Compound  Case  Theory  Remark  Intrinsic-atomic-orbital (IAO) charge of Si (ground state) [e]
HfO2/SiO2/(001) Si heterostructure  Si atom (bonded to 1 O at 1.65 Å and 3 Si at 2.33 to 2.37 Å; bonded to the added O; 1.9 Å into the Si from the Si/SiO2 interface at the channel's upper face) at interstitial O (charge 0; 0.8 Å into the Si from the Si/SiO2 interface at the channel's upper face) in a stack  HSE  one small model of the interface  0.48
HfO2/SiO2 gate stack on Si0.75Ge0.25(001) biaxially strained to Si  Si atom (bonded to 3 Si at 2.34 to 2.51 Å; 2.2 Å from the defect's centre; 3.2 Å into the Si0.75Ge0.25 from the Si0.75Ge0.25/SiO2 interface at the channel's upper face) at a Si vacancy (charge 0; 1.7 Å into the Si0.75Ge0.25 from the Si0.75Ge0.25/SiO2 interface at the channel's upper face) in a stack  HSE  one small model of the interface; the alloy is an ordered stand-in; atoms move off their sites  0.01
SiO2-capped Si0.5Ge0.5(001) pseudomorphically strained to silicon  Si atom (bonded to 3 O at 1.62 to 1.65 Å and 1 Si at 2.51 Å; 1.3 Å from the defect's centre; 5.3 Å into the amorphous SiO2 from the interface) at an O vacancy (charge 0; 4.5 Å into the amorphous SiO2 from the interface) in a stack  HSE  one small model of the interface; the alloy is an ordered stand-in  1.42
nitrided SiO2/4H-SiC(11-20)  Si atom (bonded to 1 H at 1.78 Å and 4 C at 1.90 to 1.95 Å; bonded to the added H; 6.8 Å into the 4H-SiC from the interface) at interstitial H (charge -1; 6.8 Å into the 4H-SiC from the interface) in a stack  HSE  one small model of the interface  1.05